DFT results

compound & space group & functional & remark & heat of formation [eV per atom] \\
\hline
Mg4BiPN6 & Cm & r2SCAN & - & -0.62 \\
SrAg2Te2 & I4/mmm & r2SCAN & - & -0.80 \\
TaRuPtNi & Pmmm & BEEF-vdW & - & -0.45 \\
ZnIn$_2$O$_4$ & Imma, orthorhombic & r2SCAN & - & -1.72 \\
Ti$_6$RhNi & Pm-3, cubic & r2SCAN & - & -0.31 \\
Ta$_3$Ti$_2$ & I4/mmm, tetragonal & HSE06 & doubtful: it includes the strain energy of another functional's geometry & 0.15 \\
Mo2WH3 & Cmcm & HSE06 & - & 0.08 \\
Sn$_3$S$_2$Se$_2$Te$_2$ & P3m1, trigonal & rev-vdW-DF2 & - & -0.26 \\
Ta$_2$WNbC$_4$ & Cmmm, orthorhombic & r2SCAN & - & -0.50 \\
SrPdO$_3$ & P6$_3$mc, hexagonal & LDA & doubtful: it includes the strain energy of another functional's geometry & -1.73 \\
Ti$_2$MoS$_4$Se$_2$ & P-6m2, hexagonal & LDA & doubtful: it includes the strain energy of another functional's geometry & -1.16 \\
Y2H2O2SeS & Pm & SevenNet-0 (machine-learned potential) & - & -1.99 \\
Ag$_2$PbSnCl$_6$ & R3, rhombohedral & r2SCAN & - & -1.00 \\
CuGaO$_2$ & Pna2$_1$, orthorhombic & r2SCAN & - & -1.34 \\
Bi$_4$AsPSe$_3$S & Cm, monoclinic & vdW-DF-cx & doubtful: it includes the strain energy of another functional's geometry & -0.23 \\
Ta$_2$NbAsN$_2$ & Amm2, orthorhombic & r2SCAN+D3(BJ) & - & -0.94 \\